Simulation summary

- FrNaLiP (Pmn21): GGA-PBEsol ρ 4.149 g/cm³, mean NN distance 2.958 Å, unit-cell parameter a 4.691 Å, lattice constant b 7.050 Å, c-axis length 6.873 Å, mean bond length at the Na site for 6-fold coordination 2.785 Å
- Ni5AlIn2 (Cmmm): r²SCAN density of states within about 0.4 eV of the Fermi energy 0.540 states/eV per atom, ΔH_mix relative to Ni5Al3 (Cmmm) and Ni5In3 (Cmmm) 31.52 meV per atom
- AlCo4Ti5 (#123): EAM (force field) (remark: doubtful: it relaxed to a cell whose proportions differ from the given one's by over 8%) average volume per atom 14.8 A^3/atom
- K2Ti2O5 (potassium dititanate) (#12), (010) face, d_slab = 5.7 Å: HSE ionisation energy 6.37 eV
- ZnSn3O4 (#38): r2SCAN+D3(BJ) average volume per atom 17.1 A^3/atom
- In5Ga3Se5S3 (P3m1): HSE06+D3(BJ) calculated max. energy gap near EF 1.366 eV, calculated energy of the lowest unoccupied state relative to the highest occupied state 1.366 eV
- Hf2N2Se (#71): SevenNet-l3i5 (machine-learned potential) average volume per atom 17.9 A^3/atom
- PdPt2RuLa6 (#146), H_i (q = 0), 30-atom cell, chemical potentials of the pure elements: r2SCAN+SOC (remark: doubtful: it includes the strain energy of another functional's geometry) ΔEf -0.66 eV
- scheelite-type hafnium germanate, Zn_Ge, 1 out of 4: N12 calculated max. energy gap near EF 3.960 eV, calculated energy of the lowest unoccupied state relative to the highest occupied state 0.000 eV
- Cu4Ca2Si3P (#99), V_Cu (q = 0) (next to 2 P and 2 Si), periodic cell with 30 atoms: r²SCAN mean outward relaxation of the nearest neighbours around the defect -0.006 Å, largest atomic shift in the host crystal 0.076 Å
- RuSc6TeSe (#174): r2SCAN+rVV10 density of states within about 0.4 eV of the Fermi energy 0.901 states/eV per atom
- CsRb4I5 (R-3m): GGA-PBEsol hole eff. mass (directional harmonic avg.) 1.089 mₑ
- TlKO2(11-20) (#166), d_slab = 5.2 Å: GGA-PBEsol surface energy σ 0.62 J m-2
- Cu2GeTe3 (copper germanium telluride) (#44), (010) face, d_slab = 6.3 Å: r2SCAN+SOC workfunction 4.77 eV
- Mo3Ni2N (P4132), neutral C interstitial, 24-atom cell, from the pure elements: SevenNet-0 (machine-learned potential) ΔEf 0.99 eV
- AlNiCa (#57): r²SCAN formation energy from the elements -0.39 eV per atom